r2SCAN predicts that the (10-11) CuIr2Sc4 surface (space group R-3m, no. 166) (Sc termination above Ir, Sc and Cu) has a work function of 3.03 eV.